First-principles data

r2SCAN+rVV10 run on Au₂BaSb₂ [P2₁/m] finished: density = 9.80 g/cm³, E_compound − E_competing phases = -15 meV atom⁻¹, cohesive energy of the solid = 3.76 eV/atom, N(EF) = 0.37 per eV per atom
r2SCAN+U run on Sr16CuCo7Te8O48 [P-1] (remark: the magnetic order is undecided) finished: maximum on-site magnetic moment = 2.61 μB, saturation magnetic polarisation Js = 0.02 T, min(E_non-FM) − EFM = -15 meV per magnetic atom
r²SCAN run on Ba3Ca2Si2N6 [C2/c] finished: modulus of rigidity = 36 GPa, elastic modulus (E) = 93 GPa
r²SCAN run on Al₂Rh₃Nb [P4/mmm] finished: modulus of rigidity = 120 GPa, elastic modulus (E) = 306 GPa
r²SCAN run on (0001) GaZnTi₆ surface [P6̄m2] finished: surface energy σ = 1.61 J/m²
r2SCAN+rVV10 run on Zn2Sn2Sb3As [C2], (20-1) surface finished: surface energy σ = 0.72 J/m²
r2SCAN+U, scaled to measurement run on TiCa₂O₄ [Pbam] finished: photoluminescence (PL) emission energy of divalent manganese from r2SCAN with a Hubbard U correction = 1.49 eV
r2SCAN+rVV10 run on Hg₂AgBSe₄ [I4̄2m], elements: metals finished: energy cost of the most favourable interchange of two atoms of different species = 0.22 eV